{"compound": "amorphous In-Ga-Zn-O (In:Ga:Zn = 5:1:6)", "system": "Zn atom (with a share of the trapped electrons; neighbours O at 1.98, 2.00 and 2.00 Å; nearest metal Zn at 2.58 Å; 1.64 Å from the defect) at an O vacancy (charge 0; the missing O was bonded to 4 Zn; nearest metals Zn at 1.6 Å, Zn at 1.6 Å, Zn at 1.7 Å, Zn at 2.1 Å and Ga at 3.5 Å)", "method": "HSE06 ΔSCF on r2SCAN geometries", "remark": "not checked against measurements; a learned potential made the glass", "ΔBE(Zn 2p) relative to the Zn mean in the defect-free film [eV]": -0.03}